amorphous InGaZnO4 (cooled at 270 K/ps), Zn atom (bonded to 5 O; 3.03 Å from the defect) at interstitial H (charge +1; as a hydroxyl; nearest metals Ga at 2.3 Å, Ga at 2.7 Å, Zn at 2.7 Å, In at 2.8 Å and Zn at 3.0 Å) / LAK on r2SCAN geometries (remark: such values missed their lab check; a learned potential made the glass) / ⁶⁷Zn quadrupolar coupling constant C_Q 22.0 MHz
amorphous 1:1:2 indium-gallium-zinc oxide, Zn atom (bonded to 4 O; 3.34 Å from the defect) at an O vacancy (charge +2; the missing O was bonded to 1 In and 3 Zn; nearest metals Zn at 2.0 Å, Zn at 2.0 Å, Zn at 2.3 Å, In at 2.4 Å and In at 3.3 Å) / LAK on r2SCAN geometries (remark: such values missed their lab check; a learned potential made the glass; includes a lasting rearrangement of the glass) / ⁶⁷Zn quadrupolar coupling constant C_Q 21.7 MHz
amorphous oxide of In and Zn in the atomic ratio 1:5, Zn atom (bonded to 4 O; 2.69 Å from the defect) (the lower in coupling of 2 such) at interstitial H (charge -1; as H on metal; nearest metals Zn at 1.6 Å, Zn at 1.7 Å, Zn at 2.7 Å, Zn at 2.7 Å and Zn at 2.8 Å) / HSE06 on r2SCAN geometries (remark: such values missed their lab check; a learned potential made the glass; usually not the lowest form at this charge) / ⁶⁷Zn quadrupolar coupling constant C_Q -16.7 MHz
amorphous 1:1:4 indium-gallium-zinc oxide, Zn atom (bonded to 5 O; 3.52 Å from the defect) at interstitial H (charge -1; as H on metal; nearest metals Ga at 1.5 Å, Ga at 2.3 Å, Zn at 2.5 Å, Zn at 3.0 Å and Ga at 3.1 Å) / LAK on r2SCAN geometries (remark: such values missed their lab check; a learned potential made the glass; usually not the lowest form at this charge) / ⁶⁷Zn quadrupolar coupling constant C_Q 27.1 MHz
amorphous Ga-Zn oxide (Ga:Zn = 1:5), Zn atom (bonded to 3 O; 3.78 Å from the defect) at an O vacancy holding two H (charge +2; as one H on metal and a hydroxyl; the missing O was bonded to 4 Zn; nearest metals Zn at 2.1 Å, Zn at 2.2 Å, Zn at 2.3 Å, Zn at 2.8 Å and Zn at 3.7 Å) / r2SCAN (remark: such values missed their lab check; a learned potential made the glass) / ⁶⁷Zn quadrupolar coupling constant C_Q 51.9 MHz / quadrupolar asymmetry parameter ηQ 0.18
amorphous 2:1:3 indium-gallium-zinc oxide, Zn atom (bonded to 5 O at 2.00 to 2.16 Å), defect-free, melt-quenched sample 2 / LAK on r2SCAN geometries (remark: such values missed their lab check; a learned potential made the glass) / ⁶⁷Zn quadrupolar coupling constant C_Q 18.9 MHz
amorphous oxide of Ga and Zn in the atomic ratio 1:2, Zn atom (bonded to 3 O at 1.81 to 1.92 Å), defect-free, melt-quenched sample 1 / HSE06 on r2SCAN geometries (remark: such values missed their lab check; a learned potential made the glass) / ⁶⁷Zn quadrupolar coupling constant C_Q 55.4 MHz
amorphous 1:3:2 indium-gallium-zinc oxide, Zn atom (bonded to 4 O at 1.92 to 2.00 Å), defect-free, melt-quenched sample 3 / LAK on r2SCAN geometries (remark: such values missed their lab check; a learned potential made the glass) / ⁶⁷Zn quadrupolar coupling constant C_Q 19.9 MHz
amorphous oxide of Ga and Zn in the atomic ratio 5:1, Zn atom (bonded to 5 O at 1.93 to 2.47 Å), defect-free, melt-quenched sample 1 / r2SCAN with semicore states (remark: such values missed their lab check; a learned potential made the glass) / ⁶⁷Zn quadrupolar coupling constant C_Q 18.7 MHz
amorphous In-Ga-Zn oxide (In:Ga:Zn = 2:1:1), Zn atom (bonded to 4 O; 3.73 Å from the defect) at an O vacancy holding one H (charge -1; as H on metal; the missing O was bonded to 4 In; nearest metals In at 1.9 Å, In at 2.4 Å, In at 2.7 Å, In at 2.9 Å and In at 3.5 Å) / r2SCAN (remark: such values missed their lab check; a learned potential made the glass; it may ionize in a larger cell; metals trap two of the electrons, and in HSE06 such forms are almost never as stable as charge +1) / ⁶⁷Zn quadrupolar coupling constant C_Q 20.5 MHz / quadrupolar asymmetry parameter ηQ 0.67
amorphous oxide of In and Zn in the atomic ratio 1:3, Zn atom (bonded to 3 O at 1.88 to 1.99 Å), defect-free, melt-quenched sample 4 / HSE06 on r2SCAN geometries (remark: such values missed their lab check; a learned potential made the glass) / ⁶⁷Zn quadrupolar coupling constant C_Q 48.9 MHz
amorphous oxide of Ga and Zn in the atomic ratio 2:1, Zn atom (bonded to 4 O; 3.45 Å from the defect) at an O vacancy holding one H (charge -1; as H on metal; the missing O was bonded to 3 Ga; nearest metals Ga at 1.4 Å, Ga at 1.6 Å, Ga at 2.2 Å, Ga at 3.4 Å and Zn at 3.4 Å) / HSE06 on r2SCAN geometries (remark: such values missed their lab check; a learned potential made the glass; metals trap two of the electrons, and in HSE06 such forms are almost never as stable as charge +1) / ⁶⁷Zn quadrupolar coupling constant C_Q -19.5 MHz
amorphous In-Ga-Zn oxide (In:Ga:Zn = 3:1:2), Zn atom (bonded to 4 O; 3.57 Å from the defect) at an O vacancy holding one H (charge +1; as H on metal; the missing O was bonded to 3 In and 1 Ga; nearest metals In at 2.0 Å, In at 2.2 Å, In at 2.3 Å, Ga at 2.8 Å and Zn at 3.2 Å) / HSE06 on r2SCAN geometries (remark: such values missed their lab check; a learned potential made the glass) / ⁶⁷Zn quadrupolar coupling constant C_Q -13.2 MHz
amorphous 5:1:6 indium-gallium-zinc oxide, Zn atom (bonded to 4 O; 3.57 Å from the defect) at an O vacancy holding one H (charge -1; as H on metal; the missing O was bonded to 1 In, 1 Ga and 2 Zn; nearest metals Zn at 1.9 Å, Ga at 1.9 Å, In at 2.2 Å, Zn at 2.3 Å and Zn at 3.4 Å) / r2SCAN (remark: such values missed their lab check; a learned potential made the glass; it may ionize in a larger cell; metals trap two of the electrons, and in HSE06 such forms are almost never as stable as charge +1) / ⁶⁷Zn quadrupolar coupling constant C_Q 20.5 MHz / quadrupolar asymmetry parameter ηQ 0.46
amorphous In-Ga-Zn oxide (In:Ga:Zn = 1:3:6), Zn atom (bonded to 4 O; to 5 O without the defect; 3.78 Å from the defect) at an O vacancy holding one H (charge -1; as H on metal; the missing O was bonded to 2 Ga and 2 Zn; nearest metals Ga at 1.3 Å, Zn at 1.8 Å, Zn at 2.0 Å, Zn at 3.1 Å and Ga at 3.6 Å) / r2SCAN (remark: such values missed their lab check; a learned potential made the glass; metals trap two of the electrons, and in HSE06 such forms are almost never as stable as charge +1; includes a lasting rearrangement of the glass) / ⁶⁷Zn quadrupolar coupling constant C_Q -13.4 MHz / quadrupolar asymmetry parameter ηQ 0.55
amorphous 4:2:3 indium-gallium-zinc oxide, Zn atom (bonded to 5 O; 3.54 Å from the defect) at interstitial H (charge +1; as a hydroxyl; nearest metals In at 2.6 Å, In at 2.7 Å, Zn at 2.9 Å, In at 3.2 Å and In at 3.3 Å) / LAK on r2SCAN geometries (remark: such values missed their lab check; a learned potential made the glass) / ⁶⁷Zn quadrupolar coupling constant C_Q 22.6 MHz
amorphous oxide of In and Zn in the atomic ratio 1:2, Zn atom (bonded to 5 O at 2.00 to 2.24 Å), defect-free, melt-quenched sample 2 / HSE06 on r2SCAN geometries (remark: such values missed their lab check; a learned potential made the glass) / ⁶⁷Zn quadrupolar coupling constant C_Q -10.9 MHz
amorphous Ga-Zn oxide (Ga:Zn = 1:1), Zn atom (bonded to 4 O; 3.40 Å from the defect) at interstitial H (charge -1; as a hydroxyl; nearest metals Ga at 2.4 Å, Zn at 2.4 Å, Ga at 2.7 Å, Ga at 2.8 Å and Ga at 2.8 Å) / r2SCAN (remark: such values missed their lab check; a learned potential made the glass; metals trap two of the electrons, and in HSE06 such forms are almost never as stable as charge +1; includes a lasting rearrangement of the glass) / ⁶⁷Zn quadrupolar coupling constant C_Q 14.8 MHz / quadrupolar asymmetry parameter ηQ 0.66
amorphous 1:2:1 indium-gallium-zinc oxide, Zn atom (bonded to 4 O at 1.96 to 2.10 Å), defect-free, melt-quenched sample 4 / LAK on r2SCAN geometries (remark: such values missed their lab check; a learned potential made the glass) / ⁶⁷Zn quadrupolar coupling constant C_Q 24.1 MHz